Simulation summary

Compound  Functional  Remark  log₁₀ k∞ at 100 °C (triplet PES, k∞ in cm³ molec⁻¹ s⁻¹)  log₁₀ k∞ at 200 °C (triplet PES, k∞ in cm³ molec⁻¹ s⁻¹)  log₁₀ k∞ at 300 °C (triplet PES, k∞ in cm³ molec⁻¹ s⁻¹)  log₁₀ k∞ at 400 °C (triplet PES, k∞ in cm³ molec⁻¹ s⁻¹)
formation of Ru(NH2NH)(OH)F4 from RuOF4 and N2H4 via gas-phase addition  transition-state theory with Eckart tunneling on r²SCAN-D4//ωB97X-D3(BJ)  not checked against measurements; needs a change of spin, so may be far slower; another path, which needs no crossing of spins, may set the rate; overstated, as the saddle lies below the reactants; may be far slower at low pressure  -13.0  -12.9  -12.8  -12.6